Computed values

Formula; Symmetry; System; Theory; Remark; Result
KLi₂Sb; R3m, #160; -; MVS; doubtful; directional harmonic mean hole mass ⟨1/mh*⟩⁻¹ 0.477 m0
Mg₂CdZnO₄; I-42m, #121; -; HSE06; -; "elastic stiffness coefficient c13 111.4 GPa; elastic stiffness coefficient c33 142.1 GPa; elastic stiffness coefficient c44 67.34 GPa; VRH Poisson's ratio 0.352; longitudinal acoustic velocity (polycrystalline average) 6.165 km/s; polycrystalline transverse sound velocity 2.943 km/s"
ZrNiP; P-6m2, #187; -; PBEsol; -; bulk modulus K 189 GPa
GaAl3P3Sb; Pmm2; -; HSE06; doubtful: it includes the strain energy of another functional's geometry; E_f -0.52 eV/atom
PtGe₂ (platinum digermanide); Pnnm, #58; -; PBEsol; -; DOS within ~0.2 eV of EF 0.369 states/eV per atom
BaSrO₂; P4/mmm, #123; -; PBEsol; -; maximum zone-centre vibrational frequency of the computational cell 370.1 cm^-1
Mg3CdSe4; P-4m2; -; r2SCAN+D3(BJ)-ATM; -; volume 26.6 A^3/atom
Ba₃Ti₂Te₆; I4/mmm, #139; -; MACE-MPA-0 (machine-learned potential); -; E_f -1.23 eV/atom
HfTa2; P-62m; -; HISS; -; calculated energy band gap 0.00 eV
CaAl₂GaSi; I4mm, #107; -; HSE06; -; DOS within ~0.2 eV of EF 0.367 states/eV per atom
NiCu₄; I4/m, #87; -; PET-OMAD-S (machine-learned potential); -; volume 11.1 A^3/atom
SrGa₂P₂; P6₃/mmc, #194; -; r²SCAN; -; volume 22.4 A^3/atom
YNiAuZn; R3m, #160; -; MS-PBEl; -; "DOS within ~0.2 eV of EF 0.560 states/eV per atom; average electron speed at the Fermi level 5.449 10⁵ m/s"
SnSi₅C₆; P31m, #157; -; r²SCAN; -; calculated energy band gap 2.80 eV
AtF3; Cmcm; -; DD-r2SCANH; -; calculated Eg^dir 4.266 eV
Ti₅VC₃; P31m, #157; -; PET-OMAD-S (machine-learned potential); -; E_f -0.67 eV/atom
ScPtLi₂; P4/mmm, #123; at 10 GPa; PBEsol; -; "DOS within ~0.2 eV of EF 0.553 states/eV per atom; average electron speed at the Fermi level 4.346 10⁵ m/s"
Cu2C4N2H4IBr; P1; -; PET-MAD-S 1.6+D3(BJ) (machine-learned potential); -; bulk modulus K 16 GPa
V₄Nb; R-3m, #166; at 12 GPa; PET-OMAD-S (machine-learned potential); -; lowest optical-branch frequency at the BZ center (negative for an imaginary mode) 164.6 cm^-1
NiAgCu₂; I-4m2, #119; -; vdW-DF; -; E_f 0.15 eV/atom
BaP; P-6m2, #187; -; PET-OMat-S (machine-learned potential); -; "isotropic average of the lattice thermal conductivity tensor at room temperature 2.172 W m-1 K-1; κL perpendicular to c at room temperature 2.320 W m-1 K-1; c-axis lattice thermal conductivity at room temperature 1.876 W m-1 K-1; isotropic average of the lattice thermal conductivity tensor at room temperature in the absence of isotopic disorder 2.179 W m-1 K-1"
Ti₃Mo₂Si₂C₇; R3m, #160; -0.75% isotropic strain within the (0001) plane; r²SCAN; -; lowest optical-branch frequency at the BZ center (negative for an imaginary mode) 40.48 cm^-1
MgHfIrGa; F-43m, #216; -; HSE06; -; calculated energy band gap 0.00 eV
Zr2SnN; R3m; -; OFR2; -; "DOS within ~0.2 eV of EF 0.384 states/eV per atom; average electron speed at the Fermi level 6.201 10⁵ m/s"